Calculated properties

- a Si vacancy with added 4 H near the interface of Si4O5N2 on Si(001), 1.0 Å into the Si from interface 1: HISS (remark: one site in one model; shallow levels aren't counted) stable charge across the gap of Si 0.00 e
- interstitial H near the Si3N4/Si(111) interface, 0.9 Å deep in the amorphous Si3N4 measured from interface #1, number of N bonds 1 for charge +1 e and 1 for charge -1 e: DFT-r2SCAN (remark: one site in one model; shallow levels aren't counted) stable charge across the gap of Si 1 e